Calculated properties

FeSn2 (Fddd) by DFT-r2SCAN → resistivity–mean free path product along the worst axis 18.6 ×10⁻¹⁶ Ω m², degree of transport spin polarisation 79 %
Ba2Pd3CuGe4 (P-4m2) by DFT-r2SCAN → resistivity–mean free path product along the worst axis 39.5 ×10⁻¹⁶ Ω m²
Ga2ZnNi4Y (R-3m, no. 166) by DFT-r2SCAN → resistivity–mean free path product along the worst axis 21.3 ×10⁻¹⁶ Ω m²
In2PdCa8 (C2/m, no. 12) by DFT-r2SCAN → resistivity–mean free path product along the worst axis 41.6 ×10⁻¹⁶ Ω m²
AuPtMg2 (P4/mmm, no. 123) by DFT-r2SCAN → resistivity–mean free path product along the worst axis 10.9 ×10⁻¹⁶ Ω m²
Pt2Ni5Co2 (C2/m, no. 12) by DFT-r2SCAN → resistivity–mean free path product along the worst axis 9.95 ×10⁻¹⁶ Ω m², degree of transport spin polarisation 52 %
Ga4ZrY (Immm, no. 71) by DFT-r2SCAN → resistivity–mean free path product along the worst axis 22.1 ×10⁻¹⁶ Ω m²
OsLiO4 (P2/c, no. 13) by DFT-r2SCAN → resistivity–mean free path product along the worst axis 160 ×10⁻¹⁶ Ω m²
Sn2Y5Ge2 (Cmce, no. 64) by DFT-r2SCAN → resistivity–mean free path product along the worst axis 61.4 ×10⁻¹⁶ Ω m²
Al2CoFe2B2 (Cmmm, no. 65) by DFT-r2SCAN → resistivity–mean free path product along the worst axis 32.0 ×10⁻¹⁶ Ω m²
Pd3Pt2Cu4 (C2/m) by DFT-r2SCAN → resistivity–mean free path product along the worst axis 14.8 ×10⁻¹⁶ Ω m²
Ca2Zn10Al (Pnnm) by DFT-r2SCAN → resistivity–mean free path product along the worst axis 25.1 ×10⁻¹⁶ Ω m²
SnAu3Mg2 (P4/mmm, no. 123) by DFT-r2SCAN → resistivity–mean free path product along the worst axis 18.9 ×10⁻¹⁶ Ω m²
FeMnLaC2 (I-4m2, no. 119) by DFT-r2SCAN → resistivity–mean free path product along the worst axis 29.0 ×10⁻¹⁶ Ω m², degree of transport spin polarisation 20 %
TiMg2Sc2 (I4/mmm, no. 139) by DFT-r2SCAN → resistivity–mean free path product along the worst axis 41.6 ×10⁻¹⁶ Ω m²
NiLaAs (I41md, no. 109) by DFT-r2SCAN → resistivity–mean free path product along the worst axis 67.1 ×10⁻¹⁶ Ω m²
Ru5Rh7 (Cmmm) by DFT-r2SCAN → resistivity–mean free path product along the worst axis 7.56 ×10⁻¹⁶ Ω m²
Sn2GaAu (R3m, no. 160) by DFT-r2SCAN → resistivity–mean free path product along the worst axis 10.9 ×10⁻¹⁶ Ω m²
Sn3AlPd4Y2 (P-4m2, no. 115) by DFT-r2SCAN → resistivity–mean free path product along the worst axis 21.2 ×10⁻¹⁶ Ω m²
Fe3NiB2 (Fmm2) by DFT-r2SCAN → resistivity–mean free path product along the worst axis 15.7 ×10⁻¹⁶ Ω m², degree of transport spin polarisation 57 %
RhNb2Ti3 (Cmmm, no. 65) by DFT-r2SCAN → resistivity–mean free path product along the worst axis 11.1 ×10⁻¹⁶ Ω m²
SrNi5Sn3 (Cmcm) by DFT-r2SCAN → resistivity–mean free path product along the worst axis 29.0 ×10⁻¹⁶ Ω m²
AgFe2Sc5 (I4/mcm, no. 140) by DFT-r2SCAN → resistivity–mean free path product along the worst axis 31.3 ×10⁻¹⁶ Ω m², degree of transport spin polarisation 24 %
La3Pt2Sn7 (Cmmm) by DFT-r2SCAN → resistivity–mean free path product along the worst axis 58.9 ×10⁻¹⁶ Ω m²